Computed values

Crystal; Symmetry; System; Method; Remark; Result; observed
orthorhombic InGa2Sb2As; #44; -; PET-OMAD-S (machine-learned potential); -; bulk modulus 50 GPa; -
cubic Au2SnIn; #225; -; PET-OMat-S (machine-learned potential); -; volume 22.1 Å³/atom; -
Ti2TaV3C4; C2; -; PET-OMat-S (machine-learned potential); -; "shear modulus (Hill average) 119.0 GPa; Young's modulus (Hill average) 296.0 GPa; highest zone-centre vibration of the computed cell 737.2 cm⁻¹; energy of mixing from TiTa2C2 and TiV2C2 in the Immm structure 18.92 meV/atom; Poisson's ratio (Hill average) 0.243; longitudinal speed of sound in a polycrystal 7.162 km/s"; -
KAgH3; I4/mmm; -; HSE06; -; volume 14.6 Å³/atom; -
monoclinic In2O3; #12; in the unit cell of Y2O3; PBEsol; doubtful: the gap is so narrow that the bands may be crossed or inverted; calculated smallest direct gap 0.204 eV; unstrained In2O3 (Ia-3): band gap = 2.7 eV
orthorhombic CsNa2Bi; #59; -1% [010] uniaxial strain; MACE-MPA-0 (machine-learned potential); -; lowest optical phonon at the zone centre (negative if imaginary) 37.23 cm⁻¹; -
rhombohedral PdCo3GeSi3; #146; -; PBEsol; -; "density of states within about 0.2 eV of the Fermi level 0.436 states/eV per atom; shear modulus (Hill average) 84.18 GPa; Young's modulus (Hill average) 222.1 GPa; elastic constant C11 315.5 GPa; elastic constant C12 144.7 GPa; elastic constant C13 147.1 GPa"; -
tetragonal BaGaAlSe4; #125; ε_biax = -0.75% in the (001) plane; r²SCAN+D3(BJ)-ATM+SOC; -; volume 28.4 Å³/atom; -
SnSi7; Pmm2; at 1 GPa; PBEsol; -; "lowest optical phonon at the zone centre (negative if imaginary) 71.73 cm⁻¹; mean lattice thermal conductivity at 300 K 34.42 W/(m K); mean lattice thermal conductivity at 300 K with a single isotope of each element 36.80 W/(m K)"; -
rhombohedral Pb3MgS4; #166; -; PBEsol; -; calculated smallest direct gap 0.507 eV; -
Ca4Ru; Pm-3m; -; HSE06; -; calculated band gap 0.00 eV; -
Au; Fm-3m; +1.5% uniaxial strain along [111], other dimensions held; PBEsol; -; "resistivity from phonons at 300 K (in the basal plane) 2.578 μΩ cm; resistivity from phonons at 300 K (along c) 2.702 μΩ cm; electron-phonon coupling constant λ 0.180; electrons' mean free path at 300 K 33.57 nm"; "unstrained Au (Fm-3m): resistivity = 2.4 μΩ cm (bulk value), electron–phonon coupling constant = 0.13 (femtosecond pump-probe reflectivity); unstrained Au (fcc, Fm-3m): resistivity = 2.4 μΩ cm (293 K)"